Calculated properties

At the DFT-r2SCAN level, Al in place of Ni at the Σ = 7 (321) symmetric tilt grain boundary (tilt axis [-111]) in CsCl-type NiAl (substituting on the most open Ni site, one antisite atom per 0.92 nm²) (remark: not checked against measurements) shows a ΔE_seg from a substitutional site in bulk NiAl (negative = attractive) of -0.89 eV.